First-principles data

| Compound | System | Theory | Remark | Result |
|---|---|---|---|---|
| freestanding HfO2 membrane with (210) faces and 8 cation layers, derived from the antipolar orthorhombic Pbca polymorph | Miller indices referred to a 10.0 × 5.2 × 5.0 Å cell, 6 H2O adsorbed per 73 Å² surface cell on each side | r2SCAN on r2SCAN+rVV10 geometries | the same calculation in r2SCAN+rVV10 missed its lab check | surface energy (mean of both faces, relative to the crystal and free H2O at 0 K) -0.3 J/m2; energy change from the bare film (per H2O taken up, negative if favorable) -1.624 eV |
| a free-standing (011) film of 8 cation layers cut from monoclinic (P21/c) Hf0.5Zr0.5O2 | Hf and Zr in alternate planes, with 3 × (O added as a peroxide) on each face per 38 Å² cell | r2SCAN on r2SCAN+rVV10 geometries | not checked against measurements | surface energy (mean of both faces, relative to the crystal and free O2 at 0 K) 2.4 J/m2; energy relative to the bulk monoclinic (P21/c) phase and free O2 at 0 K 697.0 meV per cation; energy change from the bare film (per O added as a peroxide, taking up O2, negative if favorable) 0.555 eV; magnitude of the difference between its faces' vacuum levels 0.80 eV |